Q: What does r2SCAN+rVV10 give for Cs2 S1 Te2 Zr1 (space group #36)?
A: The net moment is 0.00 μB/atom.